The (11-20) surface of Ga4CoRh2La (space group R-3m) (film thickness 6.2 Å) was studied in r²SCAN, where its density of states within about 0.2 eV of the Fermi energy equals 0.625 states/eV per atom.
Within r²SCAN+SOC, the (001) surface of Mo2TaTi (space group Cmcm) (film thickness 6.7 Å) is found to have a density of states within about 0.2 eV of the Fermi energy of 0.980 states/eV per atom.